[r2SCAN+rVV10] AuSb15Si16Te48 (P1, triclinic): calculated bandgap energy = 0.00 eV
[DFT (r2SCAN)] Lu5Si3C (P6_3/mcm, hexagonal), (21-31) facet (remark: perhaps lowered by a distortion): E_surf = 1.39 J m⁻²
[DFT (r2SCAN)] Cu5Au6In (P2/m, monoclinic): shear modulus μ = 22 GPa, E-modulus = 63 GPa
[DD-RSH-CAM with spin-orbit coupling] MgZn3Se4 (P-43m): calculated bandgap energy = 3.21 eV
[r2SCAN+rVV10] Cd3ClF5 (R-3m, rhombohedral): shear modulus μ = 21 GPa, E-modulus = 55 GPa
[DFT (r2SCAN)] Na6Sr18MgRu5O36 (P-3, trigonal) (remark: the magnetic order is undecided): largest atomic magnetic moment = 1.47 Bohr magnetons, μ_0M_s = 0.15 T, magnitude of the spin polarisation of the Fermi-level density of states = 100 %
[DFT (r2SCAN)] V6FeAl (Pm-3, cubic), (111) facet: work function = 3.78 eV
[hybrid DFT (HSE06)] Ba7ZnTa32O88 (P312, trigonal): calculated band gap in the presence of spin-orbit coupling = 4.73 eV